Calculated properties

formula & symmetry & system & theory & result \\
\hline
AlCTa$_2$ MAX phase & - & ε$_{biax}$ = +1.2% in the (10$\bar{1}$0) plane & r2SCAN & lowest optical phonon at the zone centre (negative if imaginary) 62.83 cm⁻¹ \\
Zr2TiPt3GeSi2 & Imm2 & +0.75% shear strain between [010] and [001] & r2SCAN & lowest optical phonon at the zone centre (negative if imaginary) 95.46 cm⁻¹; mean electronic relative permittivity 15.81; long-wavelength refractive index (mean over directions) 3.976 \\